Simulation summary

Crystal; Symmetry; System; Method; Remark; Result
epsilon-HfH2; I4/mmm; -; r2SCAN; -; "DOS within ~0.2 eV of E_F 0.166 states/eV per atom; Fermi velocity averaged over the Fermi surface 5.142 10⁵ m/s; free-carrier plasma energy averaged over all directions 4.080 eV; free-carrier plasma energy in the ab plane 4.080 eV; ω_p ∥ c 4.082 eV; directionally averaged resistivity–mean free path product 18.95 10⁻¹⁶ Ω m²"
trigonal C2SiW; #156; cell parameters taken from WAlC2; optB88-vdW; -; "DOS within ~0.2 eV of E_F 0.322 states/eV per atom; Fermi velocity averaged over the Fermi surface 3.762 10⁵ m/s"
tetragonal Al3NiPtRh; #99; -; LDA; -; DOS within ~0.2 eV of E_F 0.367 states/eV per atom
PdGa; P213; -; LDA; -; DOS within ~0.2 eV of E_F 0.270 states/eV per atom
trigonal Ga2Ni; #164; -; r2SCAN; -; DOS within ~0.2 eV of E_F 0.403 states/eV per atom
AlCTi2 MAX phase; -; cell parameters taken from Ti2GaC; PBEsol; -; DOS within ~0.2 eV of E_F 0.325 states/eV per atom
trigonal CSc2; #164; cell parameters taken from Ta2C; WC; -; "DOS within ~0.2 eV of E_F 1.015 states/eV per atom; Fermi velocity averaged over the Fermi surface 1.940 10⁵ m/s"
InAuPdSb; P3m1; -; PBEsol; -; "DOS within ~0.2 eV of E_F 0.359 states/eV per atom; Fermi velocity averaged over the Fermi surface 8.359 10⁵ m/s; free-carrier plasma energy averaged over all directions 5.946 eV; free-carrier plasma energy in the ab plane 6.365 eV; ω_p ∥ c 5.003 eV; directionally averaged resistivity–mean free path product 13.19 10⁻¹⁶ Ω m²"
hcp Cd; -; -; PBE; -; "DOS within ~0.2 eV of E_F 0.319 states/eV per atom; Fermi velocity averaged over the Fermi surface 11.41 10⁵ m/s"
rocksalt NSc; #225; -; PBE; -; "DOS within ~0.2 eV of E_F 0.020 states/eV per atom; arithmetic mean of the Voigt and Reuss shear moduli 158.8 GPa; E_Hill 377.4 GPa; second-order elastic constant C11 396.4 GPa; second-order elastic constant C12 104.6 GPa; second-order elastic constant C44 168.0 GPa"
NiI; Fm-3m; -; PBEsol; -; "DOS within ~0.2 eV of E_F 0.723 states/eV per atom; Fermi velocity averaged over the Fermi surface 6.184 10⁵ m/s; free-carrier plasma energy averaged over all directions 6.199 eV; directionally averaged resistivity–mean free path product 8.032 10⁻¹⁶ Ω m²"
cubic NbO; #221; -; PBEsol; -; "DOS within ~0.2 eV of E_F 0.373 states/eV per atom; arithmetic mean of the Voigt and Reuss shear moduli 162.0 GPa; E_Hill 403.8 GPa; second-order elastic constant C11 589.6 GPa; second-order elastic constant C12 102.5 GPa; second-order elastic constant C44 122.7 GPa"
L10 CuNi; #123; -; PBEsol; doubtful; DOS within ~0.2 eV of E_F 1.162 states/eV per atom
HfRuPtSi2; I-4m2; -; revPBE; -; DOS within ~0.2 eV of E_F 0.379 states/eV per atom
antifluorite Mg2Sn; -; -; PBE; doubtful; DOS within ~0.2 eV of E_F 0.090 states/eV per atom
cubic AuNi2Si; #225; -; WC; -; "DOS within ~0.2 eV of E_F 0.526 states/eV per atom; Fermi velocity averaged over the Fermi surface 6.356 10⁵ m/s"